At the PBE0-D3(BJ)//ωB97X-D3(BJ) level, the gas-phase silylation TaCp(CO)4 + SiH4 → Ta(SiH3)(CO)4 + CpH (remark: not checked against measurements; an atom bridges the metal and another atom in the product) shows a ΔHr(T = 298 K) of 270.4 kJ/mol.